DFT results

With GGA-PBEsol, we obtain for a neutral Si vacancy in SnSiO4 (P-421m) (24-atom cell) a mean outward shift of the defect site's first shell of neighbours of 0.135 Å and a largest shift of a host atom of 0.411 Å.

With vdW-DF-C09, we obtain for the MnCo3(111) surface (Pm-3m) (5.9 Å thick layer) (remark: doubtful) a surface energy of 3.34 J/m2.